Simulation summary

| crystal | case | functional | remark | IR intensity loss per cell (equivalent single line of the same peak height) [km/mol] |
|---|---|---|---|---|
| α-cristobalite SiO2(101) with 4.9 single silanols per nm² | loss peak (mostly the O-H stretch of weakly hydrogen-bonded OH bonded to Si; the lower in wavenumber of 2 such) in the infrared difference spectrum (after less before, reacting groups only, field normal to the surface, 20 cm-1 line width) of the step O-H* + Hf(OEt)4 → O-Hf(OEt)3* + EtOH, 1.6 nm² cell | r2SCAN+rVV10 | not checked against measurements; the product may have lower forms | 16 |
| β-Si3N4(10-10) surface terminated with 4.5 NH2 and 4.5 NH per nm² | loss peak (mostly the N-H stretch of NH bonded to two Si) in the infrared difference spectrum (after less before, reacting groups only, field normal to the surface, 20 cm-1 line width) of the step N-H* + HfCl4 → N-HfCl3* + HCl, cell area 1.3 nm² | r2SCAN+rVV10 | not checked against measurements; the product may have lower forms | 2.8 |
| bare Mo(110) | loss peak (mostly the O-H stretch of OH bonded to three Mo) in the infrared difference spectrum (after less before, reacting groups only, field normal to the surface, 20 cm-1 line width) of the step OH* → O* + H* (earlier: OH is adsorbed alone), 1.1 nm² cell | r2SCAN+rVV10 | not checked against measurements; the product may have lower forms | 46 |